Gd2NiAs2 [P63/mmc] | r2SCAN meta-GGA (remark: the magnetic order is undecided) | net magnetic moment μ: 0.00 μ_B/atom
V5P3 [P63/mcm] | r2SCAN meta-GGA (remark: the magnetic order is undecided) | net magnetic moment μ: 0.01 μ_B/atom
SmSnBi [Cmcm] | r2SCAN+rVV10 (remark: 4f moments left out) | net magnetic moment μ: 0.00 μ_B/atom
K3AsSe4 [Pnma] | HSE06 hybrid DFT | net magnetic moment μ: 0.00 μ_B/atom
NiHf2N2 [P-3m1] | r2SCAN meta-GGA | net magnetic moment μ: 0.00 μ_B/atom
TbCdGa [P-62m] | r2SCAN meta-GGA (remark: 4f moments left out) | net magnetic moment μ: 0.00 μ_B/atom
YNi4Zn8 [I4/mmm] | r2SCAN meta-GGA | net magnetic moment μ: 0.00 μ_B/atom
Li2Co(CO3)2 [P21/c] | r2SCAN+U | net magnetic moment μ: 0.00 μ_B/atom
BaZr(AsO4)2 [C2/m] | r2SCAN+rVV10 | net magnetic moment μ: 0.00 μ_B/atom
SmBi3S6 [P21/m] | r2SCAN+rVV10 (remark: 4f moments left out) | net magnetic moment μ: 0.00 μ_B/atom
Dy3SbO3 [C2/m] | r2SCAN0 (remark: 4f moments left out) | net magnetic moment μ: 0.00 μ_B/atom
NaInSnO4 [Pmc21] | r2SCAN+rVV10 | net magnetic moment μ: 0.00 μ_B/atom